[PBEsol ΔSCF on r2SCAN+rVV10 geometries] W(110), with half a layer of O in threefold hollows (2×1), surface W atom (bonded to 2 O and 10 W, and to C of the adsorbate; 1.2 Å below the adsorbate-free surface's top heavy atom) beside reacted Mo(CO)6 (split into C5MoO5 (on O) and CO (on W)), coverage 0.88 per nm² (remark: its lab check passed, but had no case like this; other products may be lower): binding energy of the W 4f7/2 photoemission line (zero at the Fermi level, calibrated using one measured line) = 31.67 eV, tungsten 4f7/2 core-electron binding energy shift (ΔCEBE) from the same level in the substrate = 0.28 eV